| compound | symmetry | system | measured | functional | result |
|---|---|---|---|---|---|
| Re2SSeTe2 | #2 | ultrathin sheet, 3-layer | - | HSE06+D3(BJ) | theoretical smallest direct gap 1.541 eV; hole mass (harmonic mean over directions) 1.076 m_e |
| Pb5Se2Te3 | I4/mmm | (100) surface, 4.5 Å film | - | mBEEF | theoretical smallest direct gap 1.491 eV |
| Hf3S2SeTe3 | #146 | - | - | HSEsol | theoretical smallest direct gap 1.181 eV |
| Hf2ZrSnS8 | #12 | - | - | HSE06+D3(BJ) | theoretical smallest direct gap 1.804 eV; hole mass (harmonic mean over directions) 0.784 m_e |
| lithium azide (LiN3) | - | - | - | r²SCAN | theoretical smallest direct gap 4.618 eV |
| BaO | #194 | - | BaO (NaCl type, Fm-3m): smallest direct gap = 3.98 eV (single crystal, 2 K, direct gap at X point) | HSEsol | theoretical smallest direct gap 3.384 eV |
| Ca2NBr | #166 | (11-20)-oriented surface, 7.3 Å thick layer | - | GGA-PBEsol | theoretical smallest direct gap 1.297 eV |
| AlBP2 | #31 | - | - | HISS | theoretical smallest direct gap 1.655 eV |